Simulation summary

* TiS2 in P63/mmc, #194: r2SCAN + SOC r2SCAN band gap with spin-orbit coupling 0.08 eV [measured: TiS2 (P-3m1): band gap 0.2 eV (approximate, degenerate semiconductor)]
* C12H17NS in P21, #4: r2SCAN + SOC r2SCAN band gap with spin-orbit coupling 3.63 eV
* Cs2Sr(N3)4 in Cmcm, #63: r2SCAN + SOC r2SCAN band gap with spin-orbit coupling 4.37 eV
* KCuHfSeS2 in Cmcm, #63: r2SCAN + SOC r2SCAN band gap with spin-orbit coupling 0.75 eV
* LuScO3 in Pnma, #62: r2SCAN + SOC r2SCAN band gap with spin-orbit coupling 5.14 eV
* KYGeSe4 in P21: r2SCAN + SOC r2SCAN band gap with spin-orbit coupling 1.99 eV
* karrooite (MgTi2O5) in Cmcm: r2SCAN + SOC r2SCAN band gap with spin-orbit coupling 3.26 eV [measured: band gap 3.6 eV (298 K)]
* MgAl2O4 in Imma, #74: r2SCAN + SOC r2SCAN band gap with spin-orbit coupling 5.65 eV
* SrCa2PdO5 in Immm, #71: r2SCAN + SOC r2SCAN band gap with spin-orbit coupling 0.11 eV
* RbK2Al3F12 in R-3m, #166: r2SCAN + SOC r2SCAN band gap with spin-orbit coupling 7.61 eV
* CuAlIBr3 in P1, #1: r2SCAN + SOC r2SCAN band gap with spin-orbit coupling 2.97 eV
* KBr2Cl in Cm, #8: r2SCAN + SOC r2SCAN band gap with spin-orbit coupling 2.14 eV
* BaCaZnP2 in Cmc21, #36: r2SCAN + SOC r2SCAN band gap with spin-orbit coupling 0.86 eV
* PbGe2Br6 in C2/m, #12: r2SCAN + SOC r2SCAN band gap with spin-orbit coupling 2.37 eV
* CaLa3VO8 in Cmcm: r2SCAN + SOC r2SCAN band gap with spin-orbit coupling 2.82 eV
* NaMgRhH6 in F-43m, #216: r2SCAN + SOC r2SCAN band gap with spin-orbit coupling 3.33 eV
* C3H10NO3P in P21, #4: r2SCAN + SOC r2SCAN band gap with spin-orbit coupling 6.36 eV
* UO2(H2AsO4)2·H2O in C2/c, #15: r2SCAN + SOC r2SCAN band gap with spin-orbit coupling 2.54 eV
* K3Si(NO3)F6 in P63/mmc, #194: r2SCAN + SOC r2SCAN band gap with spin-orbit coupling 4.07 eV
* C22H16Ag4N14O12 in P-1, #2: r2SCAN + SOC r2SCAN band gap with spin-orbit coupling 2.64 eV
* ZnMoN2 in P63mc, #186: r2SCAN + SOC r2SCAN band gap with spin-orbit coupling 0.06 eV
* Cs2KLiTe2 in Ibam, #72: r2SCAN + SOC r2SCAN band gap with spin-orbit coupling 2.51 eV
* Pb3(AsO4)2 in P21/c, #14: r2SCAN + SOC r2SCAN band gap with spin-orbit coupling 3.64 eV
* Rb2Cr4O13 in P21/c, #14: r2SCAN + SOC r2SCAN band gap with spin-orbit coupling 2.12 eV
* KBaSbO4 in I4mm: r2SCAN + SOC r2SCAN band gap with spin-orbit coupling 2.81 eV
* AcSeI in P4/nmm, #129: r2SCAN + SOC r2SCAN band gap with spin-orbit coupling 2.95 eV
* K2NaZnH5 in I4/mcm: r2SCAN + SOC r2SCAN band gap with spin-orbit coupling 3.55 eV
* Th(HPO3)2 in P-3m1: r2SCAN + SOC r2SCAN band gap with spin-orbit coupling 5.76 eV
* K2LiAlCl6 in Fm-3m, #225: r2SCAN + SOC r2SCAN band gap with spin-orbit coupling 4.84 eV
* Rb4OICl in Cmcm: r2SCAN + SOC r2SCAN band gap with spin-orbit coupling 1.11 eV
* CuInHfTe3 in P21/m, #11: r2SCAN + SOC r2SCAN band gap with spin-orbit coupling 0.15 eV
* CsNS2O4F2 in P21/c: r2SCAN + SOC r2SCAN band gap with spin-orbit coupling 6.57 eV